Within HSE06, Ca3 Sn1 Te4 in #139 is found to have a calculated smallest direct gap of 1.17 eV. Within r2SCAN+rVV10, PdGeSe in P213 is found to have a calculated smallest direct gap of 0.54 eV. corundum-type Mg4Nb2O9 was studied in HSE06, where its calculated smallest direct gap equals 5.38 eV and its crystallographic density D_x equals 4.41 g cm⁻³. Hg3 Mo3 Se4 Te2 in #150 (ISPIN = 1) was studied in r2SCAN+rVV10, where its calculated smallest direct gap equals 0.97 eV. As2 Mg2 Sr1 in #164 was studied in HSE06, where its calculated smallest direct gap equals 2.38 eV. Within HSE06, Cd1 Cl12 Y4 in #12 is found to have a calculated smallest direct gap of 0.97 eV. Within HSE06, magnesium oxalate in #14 is found to have a calculated smallest direct gap of 5.45 eV, a crystallographic density D_x of 2.57 g cm⁻³ and a decomposition energy ΔE_d (compound minus competing phases) of 94 meV atom⁻¹. Hg2SnS4 in I-4 was studied in HSE06, where its calculated smallest direct gap equals 1.67 eV.